Calculated properties

| Formula | Symmetry | experiment | Method | Calculated energy band gap [eV] |
|---|---|---|---|---|
| Ti$_{2}$FeCo$_{3}$GaGe | P4/nmm, #129 | - | DFT (r2SCAN) | 0.00 |
| SiC | P$\bar{3}$m1, #164 | SiC (6H, P63mc): band gap 2.9 eV | hybrid DFT (HSE06) | 1.25 |